Simulation summary

Task: estimate the r²SCAN result for tetragonal MgNiGa (I4mm).
Answer: elastic stiffness coefficient c13 65.59 GPa, elastic stiffness coefficient c33 111.7 GPa, elastic stiffness coefficient c44 79.07 GPa, VRH Poisson's ratio 0.272, polycrystalline P-wave velocity 5.137 km s⁻¹ and transverse sound velocity vt of the polycrystalline aggregate 2.876 km s⁻¹